1. F⁻ attack on Si(OH)2F-CH2SiH3 (a cluster representing SiC or SiCO) with Si–C cleavage in water, 3 further explicit waters, etchant at 1 mol/L, associative path: DLPNO-CCSD(T)/CBS//B3LYP-D4 plus ωB97M-V/SMD solvation (remark: this method missed its lab check) Gibbs energy of the reactant complex relative to the separated reactants (25 °C) 20.0 kJ/mol, Gibbs energy of the first transition state relative to the separated reactants (Si-F forms, 25 °C) 39.9 kJ/mol, Gibbs energy of the intermediate relative to the separated reactants (adduct, 25 °C) 17.9 kJ/mol, Gibbs energy of the second transition state relative to the separated reactants (Si-C breaks and H transfer, 25 °C) 144.7 kJ/mol, Gibbs energy of the product complex relative to the separated reactants (25 °C) -78.1 kJ/mol